With HSE06 on r2SCAN geometries, we obtain for an H atom (neighbours Zn at 1.75 Å (which has 3 O), Zn at 1.80 Å (3 O), In at 2.10 Å (5 O); nearest O at 2.67 and 2.69 Å) at an O vacancy holding two H (charge 0; as two H on metals; the missing O was bonded to 1 In and 3 Zn; nearest metals Zn at 1.9 Å, Zn at 2.0 Å, In at 2.1 Å, Zn at 2.7 Å and Zn at 2.9 Å) in amorphous In-Zn mixed oxide with a molar In-to-Zn ratio of 1:2 (remark: such values missed their lab check, which had only other elements; a learned potential made the glass) a C_Q (e²qQ/h) of ²H of -0.038 MHz and a quadrupolar asymmetry of 0.72.
Calculations on an H atom (of a hydroxyl; nearest O at 0.971 and 2.31 Å; its O has In at 2.18 Å (which has 5 O), In at 2.22 Å (6 O), In at 2.55 Å (6 O)) at interstitial H (charge +1; as a hydroxyl; nearest metals In at 2.6 Å, In at 2.7 Å, In at 2.7 Å, Zn at 2.9 Å and Ga at 2.9 Å) in amorphous In-Ga-Zn-O (In:Ga:Zn = 5:1:6) with DFT-r2SCAN (remark: such values missed their lab check, which had only other elements; a learned potential made the glass; includes a lasting rearrangement of the glass) yield a C_Q (e²qQ/h) of ²H of 0.287 MHz and a quadrupolar asymmetry of 0.03.
Calculations on an H atom (neighbours In at 1.83 Å (which has 5 O), In at 2.05 Å (5 O); nearest O at 2.61 and 2.72 Å) at an O vacancy holding two H (charge 0; as two H on metals; the missing O was bonded to 4 In; nearest metals In at 2.2 Å, In at 2.3 Å, In at 2.4 Å, In at 2.8 Å and Zn at 3.0 Å) in amorphous In-Ga-Zn-O (In:Ga:Zn = 2:1:3) with LAK on r2SCAN geometries (remark: such values missed their lab check, which had only other elements; a learned potential made the glass) yield a C_Q (e²qQ/h) of ²H of 0.063 MHz and a quadrupolar asymmetry of 0.06.
Calculations on an H atom (neighbours Ga at 1.63 Å (which has 5 O), Ga at 1.65 Å (5 O); nearest O at 2.34 and 2.41 Å) at interstitial H (charge -1; as H on metal; nearest metals Ga at 1.6 Å, Ga at 1.6 Å, Ga at 2.5 Å, Ga at 3.1 Å and Ga at 3.3 Å) in amorphous In-Ga-Zn-O (In:Ga:Zn = 1:4:1) with LAK on r2SCAN geometries (remark: such values missed their lab check, which had only other elements; a learned potential made the glass; usually not the lowest form at this charge; includes a lasting rearrangement of the glass) yield a C_Q (e²qQ/h) of ²H of 0.119 MHz and a quadrupolar asymmetry of 0.10.
Calculations on an H atom (neighbours Ga at 1.55 Å (which has 3 O), In at 2.19 Å (3 O); nearest O at 2.56 and 2.67 Å; H at 2.19 Å) at an O vacancy holding two H (charge 0; as two H on metals; the missing O was bonded to 1 In and 2 Ga; nearest metals In at 1.9 Å, Ga at 2.0 Å, Ga at 2.5 Å, Ga at 3.2 Å and Ga at 3.6 Å) in amorphous In-Ga-Zn-O (In:Ga:Zn = 2:3:1) with HSE06 on r2SCAN geometries (remark: such values missed their lab check, which had only other elements; a learned potential made the glass; includes a lasting rearrangement of the glass) yield a C_Q (e²qQ/h) of ²H of 0.084 MHz and a quadrupolar asymmetry of 0.16.
With LAK on r2SCAN geometries, we obtain for an H atom (neighbours Ga at 1.61 Å (which has 4 O), Ga at 1.84 Å (4 O); nearest O at 2.28 and 2.45 Å) at an O vacancy holding two H (charge 0; as two H on metals; the missing O was bonded to 3 Ga; nearest metals Ga at 1.9 Å, Ga at 2.3 Å, Ga at 2.7 Å, Ga at 3.0 Å and Ga at 3.3 Å) in amorphous In-Ga mixed oxide with a molar In-to-Ga ratio of 1:2 (remark: such values missed their lab check, which had only other elements; a learned potential made the glass; includes a lasting rearrangement of the glass) a C_Q (e²qQ/h) of ²H of 0.083 MHz and a quadrupolar asymmetry of 0.27.
Calculations on an H atom (of a hydroxyl; nearest O at 0.975 and 1.93 Å; its O has Ga at 1.97 Å (which has 5 O), In at 2.22 Å (6 O), In at 2.47 Å (6 O)) at interstitial H (charge +1; as a hydroxyl; nearest metals Ga at 2.4 Å, In at 2.6 Å, Ga at 2.7 Å, Ga at 2.7 Å and In at 3.2 Å) in amorphous In-Ga-Zn-O (In:Ga:Zn = 3:2:1) with LAK on r2SCAN geometries (remark: such values missed their lab check, which had only other elements; a learned potential made the glass) yield a C_Q (e²qQ/h) of ²H of 0.265 MHz and a quadrupolar asymmetry of 0.09.
With LAK on r2SCAN geometries, we obtain for an H atom (neighbours Ga at 1.62 Å (which has 3 O), Ga at 2.10 Å (4 O); nearest O at 2.53 and 2.68 Å) at an O vacancy holding one H (charge +1; as H on metal; the missing O was bonded to 2 Ga and 2 Zn; nearest metals Ga at 1.8 Å, Ga at 2.1 Å, Zn at 2.4 Å, Zn at 2.4 Å and Zn at 3.5 Å) in amorphous Ga-Zn mixed oxide with a molar Ga-to-Zn ratio of 1:1 (remark: such values missed their lab check, which had only other elements; a learned potential made the glass) a C_Q (e²qQ/h) of ²H of 0.077 MHz and a quadrupolar asymmetry of 0.04.